Ru_3/1T-PtSe2 (monolayer) (lowest-energy non-flat-lying structure) was studied in r2SCAN+rVV10, where its shortest Ru-Ru distance within the cluster equals 2.35 Å, its shortest distance to a surface Se atom equals 2.31 Å, its net Bader charge on the cluster equals 0.51 e, its net Hirshfeld spin moment on the cluster equals 3.3 μB and its adhesion energy against the free cluster frozen in this shape (positive if bound) equals 4.26 eV.